DFT results

* Al2NP in R3m: LDA (remark: doubtful: it includes the strain energy of another functional's geometry) ΔEf -0.79 eV per atom
* orthorhombic Cd2ZnS2Te in Imm2: PET-MAD-S 1.6+D3(BJ) (machine-learned potential) ΔEf -0.75 eV per atom
* triclinic ordered Zn0.625Cd0.375Te in P1: r2SCAN (remark: doubtful: it includes the strain energy of another functional's geometry) ΔEf -0.42 eV per atom
* hexagonal Ti3PdPt2In3 in P-6: PBEsol ΔEf -0.55 eV per atom
* VPd5Au2 in I4/mmm: PBEsol ΔEf -0.19 eV per atom
* tetragonal PtAgCu2 in P4/mmm: r2SCAN ΔEf -0.06 eV per atom
* As2S2O in C2: rev-vdW-DF2 ΔEf -0.48 eV per atom
* cubic Y3UBi4 in Pm-3m: PBEsol ΔEf -0.62 eV per atom
* InGaAl3Sb5 in Imm2: mBEEF (remark: doubtful: it includes the strain energy of another functional's geometry) ΔEf -0.24 eV per atom
* orthorhombic Bi4SO3Te2 in C222: PBEsol ΔEf -0.68 eV per atom
* Sc2Ti2Sn2N in I4/mmm: r2SCAN ΔEf -1.06 eV per atom
* monoclinic CdHgMg4S4Se2 in Pm: WC ΔEf -1.09 eV per atom